First-principles data

With r²SCAN+SOC, we obtain for the (110) face of TaMo [I4/mmm] (4.8 Å slab) a work function of 3.7 eV.

With SCAN+rVV10, we obtain for a neutral P interstitial in Rb2PdP2 [Cmcm] (30-atom cell) a net spin moment of the cell of 1 μB and a largest spin moment on one atom of 0.205 μB.

With DFT (r2SCAN), we obtain for the neutral point defect Fe_V in VFe6Ir [P4/mmm] (simulation box of 32 atoms) (remark: doubtful) a mean outward shift of the defect site's first shell of neighbours of -0.015 Å and a largest shift of a host atom of 0.016 Å.

With r²SCAN+SOC, we obtain for Al2PAs [R-3m] a density of states within about 0.4 eV of the Fermi level of 0.277 states/eV per atom.

With HISS, we obtain for the (010) face of Ag2Cu7Al3 [Imm2] (5.5 Å slab) a density of states within about 0.2 eV of the Fermi level of 0.302 states/eV per atom.

Calculations on MnFe11Ir4 [Pm-3m] with DFT (r2SCAN) yield a volume of 13 Å³ per atom.

With hybrid DFT (HSE06), we obtain for the (010) face of TiMoAl2 [Imm2] (6.3 Å slab) (remark: doubtful: the average over energy may be far from the value at the Fermi level itself, and can even change the other way) a density of states within about 0.2 eV of the Fermi level of 0.501 states/eV per atom.

With hybrid DFT (HSE06), we obtain for Ag5Ga4 [I4/mmm] a density of states within about 0.2 eV of the Fermi level of 0.226 states/eV per atom.

With MACE-MPA-0 (machine-learned potential), we obtain for the neutral point defect V_Bi in Sc4GaC2Bi [P-6m2] (32-atom supercell, elemental reference states) a formation energy of 1.3 eV.

With HISS, we obtain for a neutral Sn-on-Ca antisite in CaCuSn [Pnma] (24-atom cell) a density of states within about 0.4 eV of the Fermi level of 0.348 states/eV per atom.

With DFT (PBEsol), we obtain for the neutral point defect V_Ba in Ba2LaZrO6 [C2/m] (simulation box of 30 atoms) (remark: doubtful: the cells may differ in a second way, such as a distortion that only some of them made, so their differences needn't come from the stated change) a density of states within about 0.4 eV of the Fermi level of 0.849 states/eV per atom.

With hybrid DFT (HSE06), we obtain for the (110) face of Sc3CuO [Cmcm] (12.5 Å slab) a theoretical band gap of 0.0 eV.

With DFT (PBEsol), we obtain for the (010) face of Pt5Ni [Cmmm] (17.4 Å slab) a net magnetic moment of 0.2 μB per atom.

With CAM-B3LYP, we obtain for Ag2GeS2Te [Cmc21] a theoretical band gap of 4.2 eV.

With hybrid DFT (HSE06), we obtain for the (001) face of CoGa2Al6 [Immm] (6.2 Å slab) (remark: doubtful: it includes the strain energy of another functional's geometry) a surface energy of 1.0 J/m².

With r²SCAN+D3(BJ), we obtain for a sheet of Hf4NbS10 [C2/m] (2 layers) a density of states within about 0.2 eV of the Fermi level of 0.302 states/eV per atom.